r2SCAN run on rhombohedral Hg2SiGeO6 (space group R-3) finished: cell volume per atom = 10.2 Å³ per atom
LDA run on tetragonal Zr6Co4AgAu (space group I4/mmm) finished: polycrystalline transverse sound velocity = 1.985 km s⁻¹, Debye temperature from elastic constants = 264.1 K
r2SCAN run on Hf3PtS8, neutral sulfur monovacancy (site 4 of 4) in a sheet, 36-atom host supercell (remark: doubtful) finished: electron affinity χ = 5.01 eV
r2SCAN+SOC run on trigonal Y3PtPd2Sn3 (space group P31m) finished: DOS within ~0.4 eV of E_F = 0.347 states/eV per atom
GW (G0W0 from r2SCAN) run on rhombohedral MgCdZn2Te4 (space group R3m) finished: computed maximum bandgap in the neighbourhood of the Fermi energy = 2.012 eV, computed energy of the lowest unoccupied state relative to the highest occupied state = 2.012 eV
PBEsol run on ScInS2 (space group P63/mmc), (11-20) surface, 5.5 Å film finished: electron affinity χ = 3.54 eV
HSE06 run on tetragonal Ga2Se2Te (space group I4_1md), phosphorus-for-selenium substitution, substituted fraction x = 1/12 finished: substitution energy E_sub = 2.03 eV
HSE12s run on Hf3RhCo2Al3 (space group P-62m), (10-10) surface, 5.9 Å film (remark: doubtful: it includes the strain energy of another functional's geometry) finished: surface energy per unit area = 2.41 J/m^2
PBEsol run on trigonal SrNi2F6 (space group P-31m), (11-20) surface plane, d_slab = 7.8 Å finished: computed E_gap = 0.91 eV
r2SCAN run on orthorhombic LiAlSe2 (lithium aluminum selenide) (space group Pna2_1), (0 1 0) surface plane, d_slab = 12.4 Å finished: surface energy per unit area = 0.51 J/m^2
r2SCAN run on Zr3NiCu2Al3 (space group P-62m) finished: cell volume per atom = 16.3 Å³ per atom
HSE06 run on cubic BaPdGa (space group P2_13), (1 1 0) surface plane, d_slab = 9.6 Å finished: workfunction = 2.24 eV